Task: estimate the HSEsol result for ordered Al0.25In0.5Ga0.25As0.5Sb0.5 (Pmm2) (remark: doubtful: it includes the strain energy of another functional's geometry).
Answer: ΔH_mix relative to In3GaAs2Sb2 (Pmm2) and Al3GaAs2Sb2 (Pmm2) 4.040 meV per atom